DFT results

Within r2SCAN, Sb replacing Si (Sb<sub>Si</sub>) in tetragonal RhLaMgSi<sub>2</sub> (space group I-4m2) (substitution level 1/10) is found to have a lattice constant a of 4.203 Å, a lattice constant c of 10.94 Å, an average distance from the impurity site to the 5 nearest atoms of 2.736 Å and a ΔV/V (per-atom volumes) of 2.420 %.

Within PBEsol, Sn replacing As (Sn<sub>As</sub>) in rhombohedral Na<sub>3</sub>AsSe<sub>3</sub> (space group R3c) (substitution level 1/4) (remark: doubtful) is found to have a total spin moment m<sub>s</sub> of the cell of 0.500 μB and a maximum local spin moment of 0.107 μB.

A two-dimensional crystal of monoclinic Sn<sub>2</sub>CdO<sub>2</sub>Br<sub>2</sub> (space group C2/m) (layer count 3) was studied in HSE12s, where its calculated smallest valence-to-conduction band gap at the same k-point equals 2.897 eV.

The (11-20) surface plane of rhombohedral lanthanum cobalt manganite (La<sub>2</sub>CoMnO<sub>6</sub>) (space group R-3) (5.5 Å thick film) was studied in r2SCAN, where its valence band maximum below the vacuum level equals 5.19 eV.